Computed values

1. a 4-atom Mn cluster on monolayer MoTe2, lowest form found, unreacted with the surface: r2SCAN+rVV10 (remark: this method missed its lab check; rests on an intact structure that is metastable against reacting with the surface) cluster binding energy per atom with respect to atoms in vacuum (> 0 if bound) 1.59 eV, energy to split into supported clusters of 2 and 2 atoms -0.40 eV